Computed values

a-La₂Si₂O₇, reaction Si-O + HCl → Si-Cl + H-O of one molecule with one Si-O bond, at one 1.69 Å bond picked as typical, with the attacked Si bonded to 4 O, and the leaving O to 2 Si and 1 La at angles of 90° and 135° to the bond, in the product by r2SCAN+rVV10 (remark: a learned potential made the glass; other bonds change too) -> Bader atomic charge Q of the attacked silicon centre 3.14 e, QTAIM charge of the leaving O atom -1.48 e, net Bader charge on the reacting molecule's Cl -0.77 e, net atomic charge of the transferred H from Bader analysis 0.63 e
amorphous SiO2 with 4.1 OH per nm², band of the Si-Cl stretch of Cl bonded to Si (one mode per cell) at the reacting site after the step O-H* + SiMe3Cl → O-SiMe2Cl* + CH4, 1.5 nm² cell by rev-vdW-DF2 (remark: such values missed their lab check in r2SCAN+rVV10; one small patch, and a learned potential made the glass; the product may have lower forms; less sure, as it couples to atoms that were held) -> harmonic normal-mode frequency 446 cm^-1
loss of one H atom from adsorbed CH₃CH₂I to the Ir(111) surface, leaving CH₂CH₂I* and H*, at a fluorine precoverage of 11.6 atoms per nm², 1.03 nm² cell by rev-vdW-DF2 (remark: this method missed its lab check on clean surfaces' barriers; any barrier to entering the layer is left out) -> ETS relative to the gas-phase reactant -1.41 eV
reaction ZrI* + H* → Zr* + HI* on Al-terminated D023-ZrAl3(110) by optB88-vdW//rev-vdW-DF2 (remark: the same calculation in rev-vdW-DF2 missed its lab check; no saddle was found on the path) -> barrier along the proposed path, relative to the separately adsorbed reactants 2.60 eV
(111) face of bare aluminum, ordered monolayer of the thiol C6HF5S (R-SH → RS* + ½ H2, R = pentafluorophenyl), 3.63 molecules per nm², 2 per cell by r2SCAN+rVV10 on rev-vdW-DF2 geometries (remark: not checked against measurements; a thicker slab binds a little more weakly) -> SAM formation energy per molecule vs the unfunctionalized surface and gas-phase precursor (negative if exothermic) -1.50 eV
Al₃Ru₂ in I4/mmm, no. 139, vacancy-mediated scandium diffusion, on Al's site, paired with a vacancy of Al, rich limits set by the pure elements or spontaneous vacancies, ignoring other compounds by r²SCAN (remark: this method missed its lab check; an upper bound; diffusion in real samples may be far faster) -> Ru-rich activation energy for diffusion via equilibrium vacancies 3.23 eV, Al-rich activation energy for diffusion via equilibrium vacancies 4.51 eV
Ge dangling bond (backed by two Ge and one Si) with added SH near the interface of SiO2 on relaxed Si0.25Ge0.75(001), 0.5 Å into the Si0.25Ge0.75 from interface 2 by HSE06 (remark: one site in one model; its depth differs with its charge) -> net spin magnetic moment in charge state 0 0.00 μB
Ga at the Σ9 (114)[1-10] symmetric tilt grain boundary in bcc Mo, one solute atom per 0.84 nm² by RPBE (remark: only its sign in r2SCAN was checked against measurements) -> solute-induced change in the work of separation per solute atom in the Rice-Wang model, solute staying where cleavage leaves it (negative = embrittling) -1.06 eV
wurtzite aluminum nitride, titanium interstitial, charge +2, 2 unpaired electrons, no free-carrier scattering, 1e20 defects/cm³, averaged over directions by PBEsol (partly with r2SCAN force constants) + T-matrix and Boltzmann transport (remark: the same calculation in r2SCAN missed its lab check on dopants that give free carriers; the defect's scattering is probably a little low; leaves out scattering by the defect's spin or reorientation) -> LTC at room temperature with the defect modelled as massless and altering only the interatomic force constants 156 W/m-K
hydroxylated m-HfO₂(1̄11) (2.3 terminal OH nm⁻², 2.3 bridging OH nm⁻²), reaction Cr(CO)6 → Cr(CO)5* + CO (neutral ligand's displacement), 1.31 nm² cell by r2SCAN+rVV10 -> qB(reacting O, TS) -1.24 e, qB(reacting Cr, TS) 1.29 e, qB(reacting C, TS) 1.17 e
Al₃Os₂ in I4/mmm, no. 139, freestanding 1.88-nm-thick (101)-oriented thin film, 31 atomic layers, both faces Al-terminated and cut 0.59 Å above the next Al layer, 300 K, current along [1-1-1] by RPBE on rescaled r2SCAN geometries (remark: not checked against measurements; functionals differ widely on its moments) -> ballistic Landauer conductance per unit width at μ − EF = -0.2 eV 6.39 G₀/nm, ballistic Landauer conductance per unit width at μ − EF = -0.1 eV 6.01 G₀/nm, ballistic Landauer conductance per unit width at μ − EF = +0.1 eV 4.86 G₀/nm, ballistic Landauer conductance per unit width at μ − EF = +0.2 eV 4.47 G₀/nm
aqueous, acetic acid-promoted hydrolysis of the Si–N linkage of the silicon nitride cluster SiF₃–N(SiH₃)₂, 3 further explicit waters, etchant at 1 mol/L, associative path by PBE0-D3(BJ)/SMD//B3LYP-D4 (remark: this method missed its lab check; ωB97M-V's Si-N barriers are far below those from measured etch rates) -> effective activation Gibbs energy at 25 °C (maximum rise above the lowest preceding minimum, reactants included) 41.6 kJ mol⁻¹, per-bond log10 TST rate (rate in s⁻¹) for 1 M etchant at T = 25 °C 5.5
bilayer of ZrSSe (S-Zr-Se from the bottom) on ZrSSe (Se-Zr-S from the bottom) sliding from AcB CaB to AcB AbC stacking, sites lettered from the bottom, anions in capitals by rev-vdW-DF2 (remark: not checked against measurements) -> lattice constant a (taken from the isolated layer and kept fixed) 3.713 angstrom, electrostatic potential step change (top − bottom, in vacuum) 37.6 mV, switchable out-of-plane polarization P_2D (half the absolute change in dipole per area) 0.167 pC/m, single-layer 2D elastic constant C11 71.9 N/m, single-layer 2D elastic constant C12 14.2 N/m
amorphous In-Ga mixed oxide with a molar In-to-Ga ratio of 1:5, O atom (bonded to 3 Ga; 3.09 Å from the defect) at an O vacancy with two H 4.0 and 5.8 Å away (charge +2; as one H on metal and a hydroxyl; the missing O was bonded to 3 Ga; the metals nearest to the vacant site are Ga at 2.1 Å, Ga at 2.2 Å, Ga at 2.6 Å, Ga at 2.8 Å and Ga at 3.0 Å) by r²SCAN (remark: such values missed their lab check; a learned potential made the glass; includes a lasting rearrangement of the glass) -> nuclear quadrupole coupling constant C_Q of ¹⁷O 5.11 MHz, ηQ 0.87
amorphous Ga-Zn oxide (Ga:Zn = 1:1), O atom (neighbours Ga at 1.83 Å (which has 4 O), Ga at 1.84 Å (4 O), Ga at 1.93 Å (4 O); 3.35 Å from the defect) at an O vacancy holding one H (charge +1; as H on metal; the missing O was bonded to 1 Ga and 2 Zn; nearest metals Zn at 1.7 Å, Zn at 2.0 Å, Ga at 2.9 Å, Ga at 3.0 Å and Ga at 3.4 Å) by HSE06 ΔSCF on r2SCAN geometries (remark: not checked against measurements; a learned potential made the glass; without the cell's charged background, about 0.2 eV higher per unit of positive charge) -> O 1s core-level binding energy shift relative to the O average in the defect-free film 0.62 eV
amorphous Ga-Zn mixed oxide with a molar Ga-to-Zn ratio of 5:1, O atom (bonded to 4 Ga; 3.43 Å from the defect) at interstitial H (charge +1; as a hydroxyl; nearest metals Ga at 2.3 Å, Ga at 2.8 Å, Ga at 2.9 Å, Zn at 2.9 Å and Ga at 3.1 Å) by r²SCAN (remark: not checked against measurements; a learned potential made the glass; without the cell's charged background, about 0.2 eV higher per unit of positive charge; with the core hole its sign may differ) -> initial-state O 1s core-level binding energy shift relative to the O average in the defect-free film 0.75 eV, initial-state O 1s core-level binding energy shift relative to the same atom in the defect-free structure -0.10 eV